{"compound": "Si0.5Ge0.5(100)-(2×1) with one F per dimer atom", "system": "etch step (*Si)SiF3 → *SiF + SiF2(g) (SiF2 leaving; once the site has reacted with 2 F2), at a site where one Si atom starts bonded to F at 1.56, F at 1.59, F at 1.60, Si at 2.34 Å, 1.22 nm² cell", "method": "r2SCAN+rVV10", "remark": "one random arrangement of the alloy", "ZPE correction to the reaction energy toward the non-interacting products [eV]": -0.09}